Computed values

We ran PBEsol on zirconium silicate (ZrSiO$_4$) [F-43m] (in the GeSiO$_4$ lattice) and found that its electron effective mass is 0.66 m_0.